Simulation summary

When caesium iodate (Pmn21, orthorhombic) is calculated with r2SCAN meta-GGA, the bulk elastic modulus is 23 GPa.
We ran r2SCAN meta-GGA on AgPuO(PO4) (C2/c, monoclinic) and found that its valence-band effective DOS at 300 K is 7.7e+20 cm^-3, its ΔE to next VB (same spin) is 0.19 eV and its absolute VBM↑–VBM↓ separation is 0.92 eV.
We ran r2SCAN+rVV10 on C14H38N8NiO12 (P-1, triclinic) and found that its electric field gradient (EFG) V_zz at nickel nuclei is 8.82 ×10²¹ V/m², its η_Q(Ni) is 0.08, its Ni NQCC (absolute value) is 34.6 MHz and its max. NQR freq. (Ni) is 17.3 MHz.
We ran r2SCAN+rVV10 on CuInHfTe2Se (Cmcm, orthorhombic) and found that its electron DOS effective mass is 0.35 mₑ, its effective density of states for electrons at T = 300 K is 5.3e+18 cm^-3, its gap to the next-higher conduction band is 0.10 eV, its hole effective mass is 0.21 mₑ, its density-of-states mass m_d* for holes is 0.21 mₑ and its valence-band effective DOS at 300 K is 2.4e+18 cm^-3.
We ran r2SCAN + spin-orbit coupling on FeRuIrSi (iron ruthenium iridium silicide) (F-43m, cubic) and found that its Fe orbital moment for magnetization along the a axis is 0.058 Bohr magnetons, its Ru orbital moment for magnetization along the a axis is -0.002 Bohr magnetons and its Ir orbital moment for magnetization along the a axis is 0.042 Bohr magnetons.
When Ca2LaCu2Ge2 (calcium lanthanum copper germanide) (R-3m, rhombohedral) is calculated with r2SCAN+rVV10, the absorptive part of the interband relative permittivity at 0.5 eV is 27, the absorptive part of the interband relative permittivity at 0.75 eV is 34, the absorptive part of the interband relative permittivity at 1 eV is 27, the absorptive part of the interband relative permittivity at 1.25 eV is 16, the absorptive part of the interband relative permittivity at 1.5 eV is 14 and the absorptive part of the interband relative permittivity at 2 eV is 10.
We ran r2SCAN+rVV10 on ordered Cs0.5Rb0.5TlBr4 (I-4, tetragonal) and found that its Pugh's ductility index (B/G) is 3.62, its longitudinal sound velocity is 1.97 km/s, its transverse sound velocity is 0.89 km/s, its v_m is 1.00 km/s, its θ_Debye is 88 K and its minimum phonon thermal conductivity is 0.18 W m⁻¹ K⁻¹.
We ran HSE06 hybrid DFT on CsK2InBr4 (cesium potassium indium bromide) (P2/m, monoclinic) and found that its theoretical minimum direct band gap is 4.05 eV and its theoretical band gap with SOC is 3.90 eV.
We ran r2SCAN+rVV10 on AgMnTe3 (silver manganese telluride) (C2/c, monoclinic) and found that its DOS at E_F is 0.41 per eV per atom.
We ran r2SCAN+rVV10 on BiN2F5 (Immm, orthorhombic) and found that its elastic stiffness C11 is 150 GPa, its elastic stiffness C12 is 5.0 GPa, its elastic stiffness C13 is 6.3 GPa, its elastic stiffness C22 is 13.9 GPa, its elastic stiffness C23 is 3.3 GPa and its elastic stiffness C33 is 18.0 GPa.
When LiPbNpBr6 (P-31c) is calculated with r2SCAN+U, the formation energy from the elements is -1.59 eV/atom.
We ran r2SCAN + spin-orbit coupling on CaZn(CO3)2 (R-3, rhombohedral) and found that its hole-band spin splitting is 0.00 meV, its valence-band spin-splitting coefficient α is 0.00 eV Å, its conduction-band spin splitting Δ_c is 0.00 meV and its linear spin-splitting coefficient of the conduction band is 0.00 eV Å.
When FeSb2O6 (P42/mnm, tetragonal) is calculated with HSE06 hybrid DFT, the electron band mass is 0.30 mₑ.
When SrLa3Mn3CrO12 (R3) is calculated with r2SCAN+U, the m_e* (∥ ab) is 1.0 mₑ and the effective electron mass in the c direction is 1.2 mₑ.
When NaBa4B10O18ClF2 (P21/c) is calculated with r2SCAN shifted to the HSE06 gap, the n_∞ is 1.64, the clamped-ion dielectric permittivity ε(∞) is 2.70, the RI at 589 nm is 1.65, the Δn(λ → ∞) is 0.014, the Δn(589 nm) is 0.014 and the Abbe number is 73.
When normal spinel lithium zinc chloride is calculated with r2SCAN shifted to the HSE06 gap, the n_∞ is 1.74, the clamped-ion dielectric permittivity ε(∞) is 3.01, the RI at 589 nm is 1.76, the Abbe number is 46, the threshold energy for direct absorption of 1 per micrometer is 5.84 eV and the theoretical absorption onset relative to the band gap is 0.02 eV.
When TlPbYCl6 (thallium lead yttrium chloride) (P-31c, trigonal) is calculated with r2SCAN shifted to the HSE06 gap + spin-orbit coupling, the threshold energy for direct absorption of 1 per micrometer is 4.22 eV, the theoretical absorption onset relative to the band gap is 0.03 eV, the threshold energy for direct absorption of 10 per micrometer is 4.51 eV, the α at 589 nm (direct transitions only) is 0.00 per μm and the ideal solar cell efficiency η (thickness L = 0.5 μm, direct absorption) is 0.0 %.
When Mg2InN (magnesium indium nitride) (P63/mmc, hexagonal) is calculated with r2SCAN meta-GGA, the 5s orbital population per In atom (occupied states) is 1.4, the centroid of the occupied In 5s PDOS (E_F = 0) is -4.99 eV, the 5p orbital population per In atom (occupied states) is 2.3, the centroid of the occupied In 5p PDOS (E_F = 0) is -2.89 eV, the 2p orbital population per N atom (occupied states) is 5.1 and the centroid of the occupied N 2p PDOS (E_F = 0) is -2.87 eV.
When C3H6N4O5 (P21/c, monoclinic) is calculated with r2SCAN+rVV10, the electron DOS effective mass is 8.9 mₑ, the effective density of states for electrons at T = 300 K is 6.7e+20 cm^-3, the gap to the next-higher conduction band is 0.00 eV, the hole effective mass is 18 mₑ, the density-of-states mass m_d* for holes is 16 mₑ and the valence-band effective DOS at 300 K is 1.6e+21 cm^-3.
When ScGaSn2 intermetallic (P4/mmm, tetragonal) is calculated with r2SCAN meta-GGA, the 5s orbital population per Sn atom (occupied states) is 1.4, the centroid of the occupied Sn 5s PDOS (E_F = 0) is -7.23 eV, the 5p orbital population per Sn atom (occupied states) is 2.6 and the centroid of the occupied Sn 5p PDOS (E_F = 0) is -3.60 eV.
We ran r2SCAN+rVV10 on NbNi2TeSe2 (P21/m) and found that its theoretical band gap with SOC is 0.00 eV.
When C17H16O3 (Pc, monoclinic) is calculated with r2SCAN+rVV10, the mean Bader basin volume V_Bader of C is 9.8 Å^3, the mean Bader basin volume V_Bader of H is 6.6 Å^3 and the mean Bader basin volume V_Bader of O is 13.8 Å^3.
We ran r2SCAN+rVV10 on MnS5F (P1, triclinic) and found that its formation energy from the elements is -0.57 eV/atom.
When ZnRhF6 (R-3) is calculated with r2SCAN meta-GGA, the m_h* (ab plane) is 8.3 mₑ and the c-axis hole effective mass is 17 mₑ.